{"compound": "a-In–Ga–Zn–O with cation ratio In:Ga:Zn = 3:1:1", "system": "In atom (bonded to 5 O; 3.77 Å from the defect) at an O vacancy (charge 0; the missing O was bonded to 3 In; nearest metals In at 1.7 Å, In at 1.9 Å, In at 2.0 Å, In at 3.6 Å and Zn at 3.7 Å)", "method": "HSE06 on r²SCAN geometries", "remark": "such values missed their lab check, which had only other elements; a learned potential made the glass", "quadrupole coupling C_Q of ¹¹⁵In [MHz]": -243}
{"compound": "a-In–Ga–Zn–O with cation ratio In:Ga:Zn = 3:2:1", "system": "In atom (bonded to 6 O; 3.64 Å from the defect) at an O vacancy (charge 0; the missing O was bonded to 1 In, 1 Ga and 1 Zn; nearest metals Zn at 2.1 Å, In at 2.3 Å, Ga at 2.5 Å, Ga at 2.6 Å and Zn at 3.2 Å)", "method": "HSE06 on r²SCAN geometries", "remark": "such values missed their lab check, which had only other elements; a learned potential made the glass", "quadrupole coupling C_Q of ¹¹⁵In [MHz]": 226}
{"compound": "amorphous indium-zinc oxide (2:1 In:Zn)", "system": "In atom (bonded to 5 O at 2.04 to 2.21 Å), defect-free, quenched sample 3", "method": "r2SCAN", "remark": "such values missed their lab check, which had only other elements; a learned potential made the glass", "quadrupole coupling C_Q of ¹¹⁵In [MHz]": 359, "field-gradient asymmetry η": 0.31}
{"compound": "amorphous In-Ga-Zn oxide (In:Ga:Zn = 10:1:1)", "system": "In atom (bonded to 5 O at 2.06 to 2.17 Å), defect-free, quenched sample 5", "method": "r2SCAN", "remark": "such values missed their lab check, which had only other elements; a learned potential made the glass; the sign means little, as η is near 1", "quadrupole coupling C_Q of ¹¹⁵In [MHz]": -222, "field-gradient asymmetry η": 0.99}
{"compound": "amorphous In2O3", "system": "In atom (bonded to 5 O; 3.44 Å from the defect) at interstitial H (charge -1; as a hydroxyl; nearest metals In at 2.6 Å, In at 2.7 Å, In at 2.9 Å, In at 3.2 Å and In at 3.2 Å)", "method": "LAK on r²SCAN geometries", "remark": "such values missed their lab check, which had only other elements; a learned potential made the glass; metals trap two of the electrons, and in HSE06 such forms are almost never as stable as charge +1; includes a lasting rearrangement of the glass", "quadrupole coupling C_Q of ¹¹⁵In [MHz]": 112}
{"compound": "amorphous indium-zinc oxide (5:1 In:Zn)", "system": "In atom (bonded to 5 O; 2.89 Å from the defect) at interstitial H (charge -1; as H on metal; nearest metals In at 1.9 Å, In at 2.0 Å, Zn at 2.7 Å, In at 2.9 Å and In at 3.5 Å)", "method": "HSE06 on r²SCAN geometries", "remark": "such values missed their lab check, which had only other elements; a learned potential made the glass; usually not the lowest form at this charge; includes a lasting rearrangement of the glass", "quadrupole coupling C_Q of ¹¹⁵In [MHz]": 285}
{"compound": "amorphous indium-gallium oxide (2:1 In:Ga)", "system": "In atom (bonded to 5 O; 3.97 Å from the defect) at an O vacancy (charge +2; the missing O was bonded to 3 In and 1 Ga; nearest metals In at 2.4 Å, Ga at 2.5 Å, In at 2.5 Å, In at 2.6 Å and Ga at 3.3 Å)", "method": "r2SCAN", "remark": "such values missed their lab check, which had only other elements; a learned potential made the glass; includes a lasting rearrangement of the glass", "quadrupole coupling C_Q of ¹¹⁵In [MHz]": -279, "field-gradient asymmetry η": 0.41}
{"compound": "amorphous indium-gallium oxide (1:2 In:Ga)", "system": "In atom (bonded to 6 O; 3.88 Å from the defect) at an O vacancy (charge 0; the missing O was bonded to 1 In and 2 Ga; nearest metals Ga at 1.6 Å, In at 1.7 Å, Ga at 1.9 Å, Ga at 3.0 Å and Ga at 3.4 Å)", "method": "LAK on r²SCAN geometries", "remark": "such values missed their lab check, which had only other elements; a learned potential made the glass", "quadrupole coupling C_Q of ¹¹⁵In [MHz]": -253}